An O atom (bonded to 2 Ga and 1 Zn at 1.82 to 1.99 Å) in amorphous phase of InGaZnO₄ (270 K/ps quench) (defect-free, melt-quenched sample 8) was studied in r2SCAN with semicore states (remark: such values missed their lab check; a learned potential made the glass), where its quadrupole coupling C_Q of ¹⁷O equals 4.60 MHz.